First-principles data

| compound | space group | system | method | result |
|---|---|---|---|---|
| xenotime YPO4 | I41/amd | (110) surface, 9.7 Å film | r2SCAN | ionization potential 7.67 eV |
| In2Se3TeZn | Cm, #8 | - | r2SCAN | density 5.333 g/cm³; mean distance to the nearest neighbour 2.540 Å; lattice constant a 8.289 Å; lattice constant b 8.477 Å; lattice constant c 7.102 Å; β of the conventional cell 124.6 ° |